InGaZnO4 in the amorphous state, Zn atom (bonded to 3 O; to 4 O without the defect; 2.50 Å from the defect) at an O vacancy (charge 0; the missing O was bonded to 2 In, 1 Ga and 1 Zn; nearest metals Ga at 1.4 Å, In at 2.0 Å, Zn at 2.5 Å, In at 2.7 Å and Zn at 3.2 Å) by r²SCAN (remark: not checked against measurements; a learned potential made the glass; with the core hole its sign may differ) → initial-state Zn 1s binding-energy shift (relative to its element's mean in the defect-free film) 0.60 eV, initial-state Zn 1s binding-energy shift (relative to the same atom without the defect) 0.81 eV